Simulation summary

Ag₂GeSe₂Te (space group Imm2) by PBEsol => Debye temperature from elastic constants 174.7 K
Ta₃Mg (space group P4/mmm) by GAM => Debye temperature from elastic constants 316.6 K
GaAl₂P₂N (space group Imm2) by PET-OMAD-S (machine-learned potential) => Debye temperature from elastic constants 517.1 K
Na3TaSe4 (space group I-42m) by PBEsol => Debye temperature from elastic constants 107.2 K
NaCuS (space group P6₃/mmc) by PBEsol => Debye temperature from elastic constants 349.0 K
CaAuAs (space group I41md) by PET-OMAD-S (machine-learned potential) => Debye temperature from elastic constants 200.9 K
La3Bi2Te (space group Immm) by PBEsol => Debye temperature from elastic constants 198.1 K
Au₂HPS₄ (space group P1) by PBEsol => Debye temperature from elastic constants 131.6 K
Ga3In2As4Sb (space group Cm) by PET-MAD-S 1.6 (machine-learned potential) => Debye temperature from elastic constants 269.2 K
NaLiCdO₂ (space group C2/m) by HSEsol => Debye temperature from elastic constants 342.6 K
Zr₂CAs (space group R3m) by PBEsol => Debye temperature from elastic constants 403.2 K
LaYCuZn (space group P4mm) by PBEsol => Debye temperature from elastic constants 233.6 K